Simulation summary

We ran r2SCAN+rVV10 on the clean Mo(100) surface after uptake of 20.2 F atoms/nm² (simulation cell with a 0.79 nm² cross-section parallel to the surface) (remark: a rebuilt layer, which a real surface needn't reach; r2SCAN+rVV10's magnetism here may be an artefact; this method missed its lab check on level shifts) and found that its E_vac − EF is 6.43 eV and its work function change relative to the unmodified surface is 2.28 eV.